Task: estimate the rev-vdW-DF2 result for substitutional Mo on the W site (Mo_W) (site 2 of 2) in TaNbW2S8 in Pmm2, orthorhombic (1 out of 4) (remark: doubtful).
Answer: density of states N(E) averaged over approximately E_F ± 0.4 eV 0.421 states/eV per atom

Task: estimate the PBE result for substitutional Cd on the Al site (Cd_Al) (next to 9 Al and 5 Ru) in Ru2Al3 in I4/mmm, tetragonal (1 out of 27).
Answer: density of states N(E) averaged over approximately E_F ± 0.4 eV 0.353 states/eV per atom

Q: What does PBE give for TiPd3Si3Ge in Pm?
A: The density of states N(E) averaged over approximately E_F ± 0.4 eV is 0.482 states/eV per atom.

Q: What does PBE give for AuCuSn2 in R3, rhombohedral?
A: The density of states N(E) averaged over approximately E_F ± 0.4 eV is 0.363 states/eV per atom.

Q: What does PBE give for a neutral Ge vacancy (next to 1 Ge and 3 Sn) in Sn3Ge2Si in P3m1 (24-atom cell)?
A: The density of states N(E) averaged over approximately E_F ± 0.4 eV is 0.292 states/eV per atom.

Task: estimate the PBEsol result for HfZr2N3 in C2/m, monoclinic.
Answer: density of states N(E) averaged over approximately E_F ± 0.4 eV 0.320 states/eV per atom

Task: estimate the PBEsol result for Mg3Sn in Cmmm, orthorhombic.
Answer: density of states N(E) averaged over approximately E_F ± 0.4 eV 0.390 states/eV per atom, arithmetic mean of the Voigt and Reuss shear moduli 24.23 GPa, Hill-averaged Young's modulus 61.92 GPa and maximum phonon frequency at Γ (simulation cell) 258.3 cm⁻¹

Task: estimate the PBE result for substitutional Ta on the Sn site (Ta_Sn) in SnGe in R-3m, rhombohedral (1 out of 14) (remark: doubtful).
Answer: density of states N(E) averaged over approximately E_F ± 0.4 eV 0.227 states/eV per atom

Task: estimate the r2SCAN result for a neutral Si-on-Ti antisite defect (Si_Ti) in C49-titanium disilicide (calculated in a cell of 30 atoms).
Answer: density of states N(E) averaged over approximately E_F ± 0.4 eV 0.283 states/eV per atom

Task: estimate the PBE+SOC result for substitutional Ge (Ge_Sb) in rhombohedral antimony (Ge doping level: 12.5%) (remark: doubtful).
Answer: density of states N(E) averaged over approximately E_F ± 0.4 eV 0.321 states/eV per atom

Q: What does PBE give for substitutional Co on the Ni site (Co_Ni) in AgNiAl in I4mm, tetragonal (1 out of 9)?
A: The density of states N(E) averaged over approximately E_F ± 0.4 eV is 0.433 states/eV per atom, the spin polarization P close to the Fermi level is -5.12 %, the net μ_spin per cell is 0.668 Bohr magnetons and the largest single-site spin moment (m_max) is 0.610 Bohr magnetons.

Task: estimate the GFN1-xTB (tight binding) result for Si2CGe in Pmn21.
Answer: density of states N(E) averaged over approximately E_F ± 0.4 eV 0.062 states/eV per atom